Calculated properties

thermal ALD of Pt on Pt(111) from MeCpPtMe3, then H2, doses: 10 Pa for 2 s then 100 Pa for 10 s, with 5 s purges
functional: a mean-field microkinetic model on r2SCAN+rVV10//rev-vdW-DF2 (worse than guessing on published processes)
remark: this model missed its lab check; the model has no sink for the precursor's carbon, so any that stays limits growth; self-limited growth
net growth per cycle of platinum at a deposition temperature of 300 °C: 0.36 atoms/nm²
net growth per cycle of platinum at a deposition temperature of 400 °C: 2.3 atoms/nm²